DFT results

When N substituting for O (next to 2 Nb) in NaBa3Nb2O9 in P-3m1 (1 in 18) is calculated with DFT-HSE06 (remark: doubtful: the cell isn't fully relaxed), the density of states within about 0.4 eV of the Fermi level is 0.106 states/eV per atom.
We ran DFT (LDA) on ordered TaSe<sub>0.25</sub>S<sub>1.75</sub> in R3m (remark: doubtful: it includes the strain energy of another functional's geometry) and found that its energy of formation is -1.15 eV/atom.
When a neutral Sb-on-As antisite defect (site 3 of 4) in Ga<sub>2</sub>AlAs<sub>2</sub>Sb in Pm (supercell size: 24 atoms) is calculated with DFT-HSE06, the calculated widest gap near the Fermi level is 1.021 eV and the calculated gap between filled and empty levels is 1.021 eV.
When Ca substituting for V in B2 VRu in Pm-3m (6.25% Ca) is calculated with DFT-r2SCAN, the density of states within about 0.4 eV of the Fermi level is 1.310 states/eV per atom.
When HfZrCo2Ni2Zn2 in P-4m2 is calculated with DFT-HSE06, the density of states within about 0.4 eV of the Fermi level is 0.550 states/eV per atom.
We ran DFT-HSE06 on Bi at the Te position (next to 4 Hg) in Hg<sub>2</sub>ZnTe<sub>3</sub> in I-4m2 (1/15 substitution) and found that its substitution energy is 1.70 eV.
We ran DFT-PBEsol on C54 titanium disilicide in Fddd and found that its density of states within about 0.4 eV of the Fermi level is 0.367 states/eV per atom.
When Bi at the Sc position (next to 3 Ge, 10 Sc and 2 Te) in Sc<sub>10</sub>Ge<sub>3</sub>Te<sub>3</sub> in P-62m (1/20 substitution) is calculated with BLYP, the density of states within about 0.4 eV of the Fermi level is 0.841 states/eV per atom.
We ran DFT-r2SCAN on Ni substituting for Co in Mo2IrCo in P4/mmm (1 in 8) and found that its density of states within about 0.4 eV of the Fermi level is 0.720 states/eV per atom.
When monoclinic VTe2 in C2/m is calculated with rVV10, the mean spacing of the layers is 6.614 Å.
We ran vdW-DF3-opt1 on TiTaW<sub>2</sub>Mo<sub>4</sub> in R-3m and found that its density of states within about 0.4 eV of the Fermi level is 0.639 states/eV per atom.
When MnAgIn<sub>2</sub>Se<sub>4</sub> in I-42m is calculated with DFT-HSE06, the largest spin moment on one atom is 4.368 μB.
When Cu at the Rh position in V<sub>4</sub>Rh<sub>4</sub>Co in I4/mmm (1/12 substitution) is calculated with DFT-HSE06, the density of states within about 0.4 eV of the Fermi level is 0.632 states/eV per atom.
When a (001) slab of scheelite erbium vanadate (d<sub>slab</sub> = 11.0 Å) is calculated with PET-OMat-S (machine-learned potential), the surface energy is 0.64 J/m2.
When Pt at the Pd position in Ca<sub>4</sub>PdAg in P4/mcc (1/4 substitution) is calculated with DFT-r2SCAN, the substitution energy is -0.80 eV.
When a (11-20) slab of Ba<sub>2</sub>AuCu in R3m (d<sub>slab</sub> = 4.5 Å) is calculated with DFT (LDA), the density of states within about 0.2 eV of the Fermi level is 0.378 states/eV per atom.
When a (100) film of CuFeSb (about 8 Å thick, with Au for the outermost Cu) is calculated with PBEsol+DMFT, the largest lasting moment of a d shell in the paramagnet is 2.180 μB and the largest instantaneous moment of a d shell is 2.492 μB.
We ran HISS on FeCo<sub>4</sub>Pd<sub>3</sub>B<sub>8</sub> in P1 and found that its density of states within about 0.4 eV of the Fermi level is 0.201 states/eV per atom.
When a (10-10) slab of Hf<sub>6</sub>VAs<sub>2</sub> in P-62m (d<sub>slab</sub> = 19.1 Å) is calculated with HISS, the density of states within about 0.2 eV of the Fermi level is 0.467 states/eV per atom.
We ran DFT (LDA) on Zr<sub>2</sub>FeIn in P4/mmm (remark: doubtful) and found that its mean Fermi velocity is 2.535 10⁵ m/s.
When the neutral La vacancy in La<sub>2</sub>RhPtP<sub>2</sub> in P3m1 (vs. pure elements, 54 atoms/cell) is calculated with DFT-PBEsol, the defect formation energy is 5.00 eV.
When HfZrCN in I-4m2 is calculated with PET-OMat-S (machine-learned potential), the bulk modulus is 239 GPa.
We ran DFT-HSE06 on Ga at the Zn position in Ba<sub>2</sub>ZnAs<sub>2</sub> in C2/c (1/6 substitution) (remark: doubtful) and found that its net spin moment of the cell is 0.000 μB and its largest spin moment on one atom is 0.000 μB.
We ran DFT-r2SCAN on Pt substituting for Ni in Fe3Co3Ni2 in R-3m (25% Pt) and found that its lattice constant a is 2.581 Å, its mean distance from the doped site to its 12 nearest neighbours is 2.634 Å and its change in volume per atom is 4.426 %.
When TaV<sub>3</sub>Ga<sub>2</sub>C<sub>2</sub> in P3m1 is calculated with vdW-DF2, the density of states within about 0.2 eV of the Fermi level is 0.589 states/eV per atom.
We ran DFT-HSE06 on the (100) facet of CrCuBaAs2 in I-4m2, tetragonal (6.1 Å thick film) and found that its calculated band gap is 0.00 eV.
We ran TM on a (100) slab of Cr<sub>2</sub>NiB<sub>2</sub> in Immm (d<sub>slab</sub> = 10.6 Å) and found that its work function is 4.65 eV.
When a (110) slab of CoPt<sub>2</sub>Ni in Pmm2 (d<sub>slab</sub> = 6.5 Å) is calculated with HSEsol, the calculated band gap is 0.00 eV.
When MgRh<sub>2</sub>Si in Fm-3m is calculated with MVS, the density of states within about 0.2 eV of the Fermi level is 0.351 states/eV per atom and the mean Fermi velocity is 4.727 10⁵ m/s.
We ran GAM on a (11-20) slab of MgCd<sub>2</sub>ZnS<sub>4</sub> in R3m (d<sub>slab</sub> = 8.0 Å) and found that its ionization energy is 6.21 eV.
When the neutral Cr vacancy (site 2 of 2) in MgFeCr<sub>4</sub>O<sub>8</sub> in Imm2 (supercell size: 28 atoms) is calculated with DFT-PBEsol, the density of states within about 0.4 eV of the Fermi level is 0.401 states/eV per atom, the spin polarisation near the Fermi level is 1.40 % and the largest spin moment on one atom is 3.457 μB.
When a (11-20) slab of Mg<sub>2</sub>LaZn<sub>2</sub>Sn<sub>2</sub> in R-3m (d<sub>slab</sub> = 4.7 Å) is calculated with r²SCAN+SOC, the density of states within about 0.2 eV of the Fermi level is 0.491 states/eV per atom.